Q: What does transition-state theory on rev-vdW-DF2//r2SCAN+rVV10 give for the reaction [C2H3O2]* + TiCl4 → Cl* + [C2H3O2]TiCl3* at a full inhibitor layer of acetic acid (bound by AcOH → C2H3O2* + ½ H2; 7.6 per nm²), less one molecule per cell, on bare Ru(0001) (1.57 nm² cell, gas at 10 Pa) (remark: not checked against measurements; from a constrained structure, not a true saddle; with estimated vibrations)?
A: The Arrhenius activation energy for reaction from the adsorbed state (250 °C) is 0.53 eV, the base-10 logarithm of the unimolecular rate constant from the adsorbed state in s⁻¹ at 250 °C is 7.5, the log10 of the reverse rate constant in s⁻¹ at 250 °C is 0.4 and the lg(r_f / s⁻¹) per site, reverse reaction excluded, T = 250 °C is 0.1.

Task: estimate the transition-state theory on rev-vdW-DF2//r2SCAN+rVV10 result for the reaction [C4H7O]* + Ru(tmm)(CO)3 → [C4H7O]Ru(tmm)(CO)2* + CO (Ru(tmm)(CO)3 = tricarbonyl(trimethylenemethane)ruthenium) at a full inhibitor layer of butanal (bound by butanal → C4H7O* + ½ H2; 5.6 per nm²), less one molecule per cell, on bare TiN(100) (1.78 nm² cell, gas at 10 Pa) (remark: not checked against measurements; from a constrained structure, not a true saddle; with estimated vibrations).
Answer: Arrhenius activation energy for reaction from the adsorbed state (250 °C) 2.35 eV, base-10 logarithm of the unimolecular rate constant from the adsorbed state in s⁻¹ at 250 °C -11.4 and log10 of the reaction probability per surface collision at 250 °C -27.0

Task: estimate the transition-state theory on r2SCAN+rVV10 result for the reaction O-H* + MoCl5 → O-MoCl4* + HCl at a full inhibitor layer of butanoic acid (bound by nPrCOOH + OH* → C4H7O2* + H2O; 3.4 per nm²), less one molecule per cell, on amorphous SiO2 surface with an OH density of 4.1 nm⁻² (1.45 nm² periodic slab, gas held at 10 Pa) (remark: not checked against measurements; an unconfirmed saddle; one patch of a glass that a learned potential made; the slab has a lower form; with estimated vibrations).
Answer: Arrhenius activation energy for reaction from the adsorbed state (400 °C) 0.95 eV, log10 of the pre-exponential factor for the reaction from the adsorbed state in s⁻¹ at 400 °C 13.2, base-10 logarithm of the unimolecular rate constant from the adsorbed state in s⁻¹ at 400 °C 6.1 and log10 of the reaction probability per surface collision at 400 °C -3.2

Task: estimate the transition-state theory on r2SCAN+rVV10 result for the reaction Hf(NEtMe)4 → C12H31HfN4* + H* (by C-H scission, on the surface's metal atoms; Hf(NEtMe)4 = tetrakis(ethylmethylamido)hafnium) on W(110) with a (2×1) array of threefold-coordinated O adatoms at a coverage of 0.5 ML (1.13 nm² periodic slab, gas held at 10 Pa) (remark: this method missed its lab check on sticking probabilities; crowded by its periodic images; with estimated vibrations).
Answer: Arrhenius activation energy for reaction from the adsorbed state (250 °C) 0.40 eV, log10 of the pre-exponential factor for the reaction from the adsorbed state in s⁻¹ at 250 °C 12.8, base-10 logarithm of the unimolecular rate constant from the adsorbed state in s⁻¹ at 250 °C 9.0, log10 of the reverse rate constant in s⁻¹ at 250 °C 4.9 and log10 of the reaction probability per surface collision at 250 °C 0.0

Q: What does transition-state theory on r2SCAN+rVV10 give for the reaction N-H* + Zr(NMe2)4 → N-Zr(NMe2)3* + HNMe2 (Zr(NMe2)4 = tetrakis(dimethylamido)zirconium) on a-Si3N4 with 4.3 NH2/nm² and 4.3 NH/nm² (1.16 nm² periodic slab, gas held at 10 Pa) (remark: this method missed its lab check on sticking probabilities; crowded by its periodic images; its edge-sharing tetrahedra may be unusually reactive; one patch of a glass that a learned potential made; the slab has a lower form)?
A: The Arrhenius activation energy for reaction from the adsorbed state (250 °C) is 0.20 eV, the log10 of the pre-exponential factor for the reaction from the adsorbed state in s⁻¹ at 250 °C is 10.5, the base-10 logarithm of the unimolecular rate constant from the adsorbed state in s⁻¹ at 250 °C is 8.6 and the log10 of the reaction probability per surface collision at 250 °C is -1.6.

Task: estimate the transition-state theory on optB88-vdW//r2SCAN+rVV10 result for the reaction MoCl5 → MoCl4* + Cl* at a full inhibitor layer of 1-hexyne (bound by BuCCH → C6H9* + ½ H2; 5.9 per nm²) on bare Mo(110) (1.54 nm² cell, gas at 10 Pa) (remark: not checked against measurements; a structure isn't fully relaxed; from a constrained structure, not a true saddle; the adsorbed precursor is ionized, so this holds only at about one per cell; the top may be a constrained point on the way into the layer; with estimated vibrations).
Answer: Arrhenius activation energy for reaction from the adsorbed state (400 °C) 3.84 eV and base-10 logarithm of the unimolecular rate constant from the adsorbed state in s⁻¹ at 400 °C -16.7

Q: What does transition-state theory on r2SCAN+rVV10 give for the reaction O-H* + MoCl5 → O-MoCl4* + HCl at a full inhibitor layer of methanesulfonic acid (bound by MeSO3H + OH* → CH3SO3* + H2O; 3.6 per nm²), less one molecule per cell, on amorphous Al2O3 with 7.2 OH per nm² (1.11 nm² cell, gas at 10 Pa) (remark: not checked against measurements; one patch of a glass that a learned potential made; the slab has a lower form; with estimated vibrations)?
A: The Arrhenius activation energy for reaction from the adsorbed state (400 °C) is 0.91 eV, the log10 of the pre-exponential factor for the reaction from the adsorbed state in s⁻¹ at 400 °C is 13.2, the base-10 logarithm of the unimolecular rate constant from the adsorbed state in s⁻¹ at 400 °C is 6.4 and the log10 of the reaction probability per surface collision at 400 °C is -2.5.

Task: estimate the transition-state theory on rev-vdW-DF2//r2SCAN+rVV10 result for the reaction MoCl5 → MoCl4* + Cl* at a full inhibitor layer of aniline (bound by aniline + OH* → C6H6N* + H2O; 3.6 per nm²) on wurtzite-type CoO(0001) surface with a bridging OH coverage of 5.7 nm⁻² (model of the native oxide of Co) (1.40 nm² periodic slab, gas held at 10 Pa) (remark: not checked against measurements; from a constrained structure, not a true saddle; its electronic state is in doubt; the adsorbed precursor is ionized, so this holds only at about one per cell; the rate leaves out the wait in a deeper state, so may be far too fast; the top may be a constrained point on the way into the layer; this method nearly closes the oxide's gap; with estimated vibrations).
Answer: Arrhenius activation energy for reaction from the adsorbed state (400 °C) 0.59 eV, base-10 logarithm of the unimolecular rate constant from the adsorbed state in s⁻¹ at 400 °C 8.0 and lg(r_f / s⁻¹) per site, reverse reaction excluded, T = 400 °C 4.1

Q: What does transition-state theory on r2SCAN+rVV10 give for the reaction O-H* + Hf(MeCp)2Me(OMe) → O-Hf(MeCp)2Me* + MeOH (Hf(MeCp)2Me(OMe) = methoxo(methyl)bis(methylcyclopentadienyl)hafnium) on hydroxylated monoclinic ZrO2(-111), with 4.5 bridging OH per nm² (1.33 nm² cell, gas at 10 Pa) (remark: this method missed its lab check on sticking probabilities; a lower path may exist; includes a rearrangement of the surface)?
A: The Arrhenius activation energy for reaction from the adsorbed state (250 °C) is 0.52 eV, the log10 of the pre-exponential factor for the reaction from the adsorbed state in s⁻¹ at 250 °C is 13.6 and the base-10 logarithm of the unimolecular rate constant from the adsorbed state in s⁻¹ at 250 °C is 8.5.

Q: What does transition-state theory on r2SCAN+rVV10 give for the reaction CoCp2 → Co(C5H5)* + C5H5* (CoCp2 = bis(cyclopentadienyl)cobalt) at a full inhibitor layer of acetylacetone (enol) (bound by Hacac → C5H7O2* + ½ H2; 2.7 per nm²) on Cu (111), bare (1.48 nm² periodic slab, gas held at 10 Pa) (remark: not checked against measurements; a spectator ligand has slipped on or left its metal; from a constrained structure, not a true saddle; the inhibitors move aside, over an unknown barrier; with estimated vibrations)?
A: The Arrhenius activation energy for reaction from the adsorbed state (250 °C) is 1.30 eV, the log10 of the pre-exponential factor for the reaction from the adsorbed state in s⁻¹ at 250 °C is 12.7, the base-10 logarithm of the unimolecular rate constant from the adsorbed state in s⁻¹ at 250 °C is 0.2, the log10 of the reverse rate constant in s⁻¹ at 250 °C is 2.5 and the lg(r_f / s⁻¹) per site, reverse reaction excluded, T = 250 °C is -6.1.

Task: estimate the transition-state theory on rev-vdW-DF2//r2SCAN+rVV10 result for the reaction [C5H7O2]* + Ru(tmm)(CO)3 → [C5H7O2]Ru(tmm)(CO)2* + CO (Ru(tmm)(CO)3 = tricarbonyl(trimethylenemethane)ruthenium) at a full inhibitor layer of acetylacetone (enol) (bound by Hacac → C5H7O2* + ½ H2; 2.4 per nm²) on bare Pt(111) (1.67 nm² cell, gas at 10 Pa) (remark: not checked against measurements; an unconfirmed saddle; with estimated vibrations).
Answer: Arrhenius activation energy for reaction from the adsorbed state (250 °C) 1.77 eV, base-10 logarithm of the unimolecular rate constant from the adsorbed state in s⁻¹ at 250 °C -5.3, log10 of the reverse rate constant in s⁻¹ at 250 °C 9.0 and log10 of the reaction probability per surface collision at 250 °C -18.5

Task: estimate the transition-state theory on ωB97M-V//r2SCAN+rVV10 result for the reaction O-H* + Ru(EtCp)2 → O-Ru(EtCp)* + EtCpH (Ru(EtCp)2 = bis(ethylcyclopentadienyl)ruthenium) at a full inhibitor layer of aniline (bound by aniline + OH* → C6H6N* + H2O; 3.9 per nm²), less one molecule per cell, on amorphous Ta2O5 surface with an OH density of 4.7 nm⁻² (1.27 nm² periodic slab, gas held at 10 Pa) (remark: not checked against measurements; crowded by its periodic images; from a constrained structure, not a true saddle; one patch of a glass that a learned potential made; the slab has a lower form; with estimated vibrations).
Answer: Arrhenius activation energy for reaction from the adsorbed state (250 °C) 1.24 eV, base-10 logarithm of the unimolecular rate constant from the adsorbed state in s⁻¹ at 250 °C 0.1 and lg(r_f / s⁻¹) per site, reverse reaction excluded, T = 250 °C -7.0